Calculations on m-ZrO₂ (space group P21/c) with substitutional Sc at 3.12% of cation sites and H at 1.56% of anion sites (fully relaxed, single Zr₃₁ScO₆₃H SQS) with PBEsol (remark: not checked against measurements) yield a theoretical band gap (counting any defect levels) of 3.6 eV.

With r²SCAN, we obtain for the recoil ejection of O from the surface of initially bare Al(110), then modified (added O: 2.2 per nm²) (kick along the outward normal to the O atom, which has 3 O-Al bonds to the surface and is outermost, 0.90 nm² cell at 0 K) a mean length of its O-Al bonds to the surface (before the kick) of 1.84 Å, a Bader charge of the kicked O (before the kick) of -1.77 e and a mean Bader charge of the Al bonded to it (before the kick) of 0.84 e.

With optB88-vdW//rev-vdW-DF2, we obtain for Ir(CH₂CHCH₂)₃* → Ir(CH₂CHCH₂)₂* + CH₂CHCH₂* on Ir(111) precovered with 5.0 O atoms/nm² (cell cross-section 1.61 nm^2) (remark: the same calculation in rev-vdW-DF2 missed its lab check on clean surfaces' barriers; DFT didn't follow the whole path) an activation barrier from the adsorbed reactant of 0.20 eV.

Calculations on Al2 Pt1 in Fm3̄m, no. 225 (cubic fluorite phase, isotropic in-plane tensile strain in (100), stress-free along the normal) with r²SCAN (remark: past the first instability in r2SCAN) yield a volume change (at 12% biaxial strain) of 13.6 %, a volume change (at 14% biaxial strain) of 16.3 %, a volume change (at 16% biaxial strain) of 19.2 %, a volume change (at 18% biaxial strain) of 22.3 %, a volume change (at 20% biaxial strain) of 25.7 % and a volume change (at 22% biaxial strain) of 29.0 %.